Computed values

[HSE06 ΔSCF on r²SCAN+rVV10 geometries] amorphous InGaZnO4 with 6.9 OH groups/nm², Ga atom (in C2H6Ga; bonded to 2 C, and to 2 O of the surface) of reacted GaMe3 (split into C2H6Ga (on O) and CH3 (on Ga)), coverage 0.86 per nm² (remark: not checked against measurements; one small patch, and a learned potential made the glass; the surface is metastable, as it has a lower form; other products may be lower): shift in gallium 2p3/2 core-electron binding energy (ΔCEBE) from Ga bonded to 3 C in the free Ga(CH₃)₃ molecule = -1.34 eV